Relaxed structures from a DFT study of the aqueous cleavage of the Si-O bond of SiF2-O in the ring SiF2O(SiH2O)2 (a cluster model of strained SiO2) by H3PO4; 3 further explicit waters

They can include metastable forms and fragments. Learned potentials proposed many of the starting structures.

An intermediate (2 F, 13 H, 10 O, 1 P and 3 Si atoms, singlet), relaxed in B3LYP-D4 in a continuum of water:
29
pbc="F F F"
F 1.957 -1.277 1.202
Si 0.46 -1.749 0.774
F 0.836 -3.317 1.192
O 0.004 -2.124 -0.771
Si -1.416 -1.666 -1.478
O -2.479 -1.355 -0.251
Si -2.358 -1.169 1.383
O -0.826 -1.627 1.83
O -0.183 2.499 -0.15
P 0.764 1.441 0.481
O 2.166 1.517 -0.203
O 0.994 1.874 1.944
O 0.15 0.065 0.341
O 0.149 0.321 3.768
O -0.307 2.308 -2.693
O 1.995 0.728 -2.693
H -1.921 -2.797 -2.277
H -1.247 -0.46 -2.308
H -2.598 0.239 1.747
H -3.32 -2.069 2.045
H -1.076 1.781 -2.964
H 2.177 1.209 -1.167
H 0.867 -0.018 4.327
H 0.663 1.245 2.7
H -0.218 -0.464 3.313
H 0.472 1.728 -2.859
H -0.286 2.443 -1.178
H 1.851 -0.23 -2.761
H 2.733 0.925 -3.294

An intermediate (2 F, 13 H, 10 O, 1 P and 3 Si atoms, singlet), relaxed in B3LYP-D4 in a continuum of water:
29
pbc="F F F"
F -1.095 -1.687 1.726
Si -0.437 -0.946 0.354
F -0.528 -2.385 -0.495
O -0.526 0.62 1.179
Si -0.26 0.907 2.773
O 0.98 -0.072 3.263
Si 1.731 -1.295 2.449
O 1.225 -1.243 0.879
O 2.003 1.26 -1.917
P 0.522 1.191 -1.696
O 0.072 -0.171 -1.143
O -0.214 1.429 -3.063
O -0.009 2.292 -0.701
O -2.697 0.574 -2.582
O 3.067 -0.726 -0.792
O -2.26 -0.64 -0.206
H -1.45 0.62 3.6
H 0.149 2.319 2.923
H 1.399 -2.581 3.094
H 3.19 -1.065 2.455
H 3.179 -1.454 -1.431
H -3.062 -0.031 -3.25
H -1.186 1.19 -3.008
H -3.366 1.271 -2.477
H -2.769 -0.112 0.432
H 2.699 0.11 -1.309
H 2.318 -1 -0.12
H -2.401 -0.21 -1.098
H -0.277 1.834 0.16

An intermediate (2 F, 13 H, 10 O, 1 P and 3 Si atoms, singlet), relaxed in B3LYP-D4 in a continuum of water:
29
pbc="F F F"
F -1.19 -1.724 1.716
Si -0.467 -0.989 0.378
F -0.639 -2.377 -0.533
O -0.51 0.574 1.226
Si -0.214 0.824 2.825
O 0.989 -0.209 3.287
Si 1.69 -1.443 2.435
O 1.151 -1.358 0.89
O 1.94 1.345 -1.921
P 0.433 1.204 -1.644
O 0.099 -0.181 -1.117
O -0.272 1.474 -3.003
O -0.061 2.267 -0.613
O -2.678 0.48 -2.687
O 3.183 -0.457 -0.725
O -2.274 -0.562 -0.202
H -1.41 0.571 3.654
H 0.248 2.218 2.986
H 1.336 -2.724 3.082
H 3.155 -1.252 2.429
H 3.484 -1.153 -1.331
H -2.923 -0.18 -3.357
H -1.24 1.182 -2.995
H -3.419 1.109 -2.662
H -2.706 0.086 0.38
H 2.53 0.599 -1.442
H 2.465 -0.869 -0.177
H -2.406 -0.229 -1.131
H -0.294 1.774 0.253

An intermediate (2 F, 13 H, 10 O, 1 P and 3 Si atoms, singlet), relaxed in B3LYP-D4 in a continuum of water:
29
pbc="F F F"
F -0.982 -1.795 1.587
Si -0.425 -1.004 0.206
F -0.304 -2.464 -0.593
O -0.571 0.534 1.044
Si -0.416 0.831 2.65
O 0.872 -0.063 3.19
Si 1.756 -1.23 2.459
O 1.318 -1.203 0.827
O 1.981 1.226 -2.187
P 0.54 1.15 -1.833
O 0.118 -0.217 -1.245
O -0.332 1.388 -3.123
O 0.092 2.24 -0.78
O -2.826 0.779 -2.344
O 3.12 -0.827 -0.84
O -2.195 -0.864 -0.377
H -1.616 0.448 3.417
H -0.107 2.264 2.823
H 1.456 -2.548 3.037
H 3.192 -0.906 2.494
H 2.83 -0.041 -1.377
H -3.394 0.342 -3.002
H -1.304 1.23 -2.957
H -3.336 1.546 -2.032
H -2.859 -0.755 0.325
H 3.949 -0.566 -0.407
H 2.103 -1.049 0.107
H -2.43 -0.224 -1.121
H -0.231 1.774 0.051
